DFT results

Crystal  System  Functional  Remark  Quadrupole coupling C_Q of ¹⁷O [MHz]  Field-gradient asymmetry η
amorphous InGaZnO4 (a-InGaZnO4)  O atom (bonded to 2 In and 2 Ga; 3.31 Å from the defect) at an O vacancy (charge 0; the missing O was bonded to 2 In, 1 Ga and 1 Zn; nearest metals In at 2.1 Å, Zn at 2.2 Å, In at 2.3 Å, Ga at 2.4 Å and Zn at 3.3 Å)  DFT (r2SCAN)  such values missed their lab check; a learned potential made the glass  -2.88  0.74